| compound | symmetry | functional | line resistivity at 8 nm linewidth and 300 K (square cross-section) [uOhm cm] |
|---|---|---|---|
| Zr2BTe | P6_3/mmc, hexagonal | DFT-PBEsol | 51.6 |
| La3RhIn5 | P-62m, hexagonal | DFT-PBEsol | 98.0 |
| Be2Zn2P3 | I-4m2, tetragonal | DFT-PBEsol | 50.5 |
| CuSe | P4/nmm, tetragonal | DFT-PBEsol | 34.4 |
| ZrCu2Be3 | P6/mmm | DFT-PBEsol | 17.6 |
| LaIrSi3 | I4mm, tetragonal | DFT-PBEsol | 45.5 |
| Sc3AuBe3Si2 | P-62m, hexagonal | DFT-PBEsol | 24.5 |
| Zn2AlSiP4 | I-42m | DFT-PBEsol | 59.9 |